Compound & Symmetry & System & Method & Result \\
\hline
tetragonal Hf4MoPd(110) & P4/mmm & film thickness 9.4 Å & r²SCAN+D3(BJ) & density of states within about 0.2 eV of the Fermi energy 1.093 states/eV per atom \\
Li (lithium metal) & - & (0001) film, approximately 15 Å thick, with Mn on the outermost Li sites & r2SCAN & density of states within about 0.2 eV of the Fermi energy 0.572 states/eV per atom; spin polarisation of the electronic states near the Fermi level -26.06 %; maximum site-projected spin moment 4.231 Bohr magnetons \\
NiAu4 & I4/m & - & r2SCAN & density of states within about 0.2 eV of the Fermi energy 0.464 states/eV per atom \\
trigonal RuIr(10-10) & P-3m1 & film thickness 7.0 Å & r2SCAN & density of states within about 0.2 eV of the Fermi energy 1.152 states/eV per atom \\
Ni2Ga2Al & - & (11-20) film, slab thickness of about 8 Å, indexed in the ordered cell, Al atoms nearest the surface replaced with In & LDA & density of states within about 0.2 eV of the Fermi energy 0.436 states/eV per atom \\
tetragonal Ba2MgAu & P4/mmm & - & r²SCAN+SOC & density of states within about 0.2 eV of the Fermi energy 0.995 states/eV per atom \\
Heusler ScPd2Sn & Fm-3m & (110) surface, 4.6 Å film & r²SCAN+SOC & density of states within about 0.2 eV of the Fermi energy 0.573 states/eV per atom \\
tetragonal Ba2Zn & I4/mcm & - & HSE06 & density of states within about 0.2 eV of the Fermi energy 0.852 states/eV per atom \\
Ti2MoAu & Fm-3m & - & LDA & density of states within about 0.2 eV of the Fermi energy 0.969 states/eV per atom; mean Fermi velocity ⟨vF⟩ 3.092 10⁵ m/s \\
monoclinic CaNi3Sb2(100) & C2/m & film thickness 14.2 Å & r2SCAN & density of states within about 0.2 eV of the Fermi energy 0.655 states/eV per atom \\
V6Mo & - & (100) film, t_film ≈ 9 Å, surface ∥ parent {332}_cubic, outermost V → Nb & HSE06 & density of states within about 0.2 eV of the Fermi energy 0.799 states/eV per atom \\
trigonal Nb2CSSe & P3m1 & sheet, 1-layer-thick film & rVV10 & density of states within about 0.2 eV of the Fermi energy 0.246 states/eV per atom \\